Relaxed structures from a DFT study of the aqueous cleavage of the Si-N bond of Si(OH)3-N(CH3)SiH3 (a cluster model of SiCN) by HF; 3 further explicit waters

They can include metastable forms and fragments. Learned potentials proposed many of the starting structures.

The reactants' complex (1 C, 1 F, 16 H, 1 N, 6 O and 2 Si atoms, singlet), relaxed in B3LYP-D4 in a continuum of water:
27
pbc="F F F"
C -0.003 -2.214 1.58
N 0.25 -0.77 1.227
Si 1.272 0.093 2.487
Si -1.284 0.123 0.723
O -1.872 -0.635 -0.557
O -2.307 0.077 1.983
O -0.819 1.66 0.577
F -0.54 -1.027 -2.59
O 1.639 -0.564 -1.181
O 0.892 2.192 -1.358
O -0.433 1.391 -3.559
H 0.956 -2.737 1.684
H -0.59 -2.684 0.782
H -0.559 -2.272 2.525
H 0.361 0.508 3.57
H 2.257 -0.905 2.944
H 1.908 1.232 1.804
H -1.329 -0.81 -1.419
H -2.861 -0.703 2.133
H -0.175 1.928 -0.145
H 0.899 -0.811 -1.794
H 1.672 0.412 -1.246
H 0.84 -0.769 0.344
H 0.409 2.026 -2.214
H 1.289 3.073 -1.43
H -1.337 1.737 -3.621
H -0.532 0.448 -3.249

The products' complex (1 C, 1 F, 16 H, 1 N, 6 O and 2 Si atoms, singlet), relaxed in B3LYP-D4 in a continuum of water:
27
pbc="F F F"
C 0.772 2.956 -0.641
N 1.468 1.706 -1.007
Si 2.636 1.047 0.122
Si -1.922 0.23 -0.629
O -2.952 -0.989 -0.898
O -1.707 0.621 0.935
O -0.52 -0.045 -1.399
F -2.656 1.526 -1.244
O -0.082 -1.081 2.312
O -1.99 -3.455 -0.514
O 0.518 -2.406 -0.106
H 1.449 3.827 -0.609
H -0.03 3.165 -1.366
H 0.31 2.842 0.35
H 3.746 1.991 0.42
H 3.186 -0.189 -0.479
H 1.92 0.753 1.384
H -2.644 -1.928 -0.75
H -1.129 0.035 1.485
H 0.259 0.603 -1.248
H 0.668 -0.64 2.743
H -0.514 -1.594 3.013
H -1.049 -3.212 -0.32
H -2.322 -3.863 0.301
H 0.329 -1.646 -0.692
H 0.416 -2.028 0.794
H 1.841 1.774 -1.958

An intermediate (1 C, 1 F, 16 H, 1 N, 6 O and 2 Si atoms, singlet), relaxed in B3LYP-D4 in a continuum of water:
27
pbc="F F F"
C 0.12 2.111 0.372
N 0.164 0.8 -0.347
Si 1.06 0.903 -1.924
Si -1.575 -0.115 -0.489
O -0.76 -1.252 -1.417
O -2.179 1.265 -1.19
O -1.558 -0.284 1.175
F -3.061 -0.95 -0.635
O 1.178 -2.895 -0.252
O 0.31 -0.327 3.19
O 2.213 -0.744 1.188
H -0.32 2.88 -0.274
H 1.135 2.418 0.659
H -0.493 2.012 1.276
H 1.969 2.065 -1.798
H 1.844 -0.33 -2.106
H 0.107 1.131 -3.025
H -1.332 -1.908 -1.844
H -3.111 1.205 -1.446
H -2.346 -0.718 1.534
H 0.757 0.181 0.237
H 1.783 -3.196 -0.946
H 0.515 -2.338 -0.718
H -0.379 -0.244 2.489
H 0.397 0.563 3.562
H 1.638 -0.658 1.982
H 1.923 -1.574 0.747
